{"formula": "HfAu4Zn", "sg": "F-43m", "case": "on the lattice of HfCu4Zn", "xc": "PBEsol", "mean nearest-neighbour distance [Å]": 2.548, "average nearest-neighbor distance at the 6-coordinate Au site [Å]": 2.411}